According to strained cells' levels (r2SCAN, without spin-orbit coupling), In4Se5 (space group C2) (temperature: 600, bands: hse06, carriers: electrons, doping: 19) has an electron deformation potential of 2.4 eV.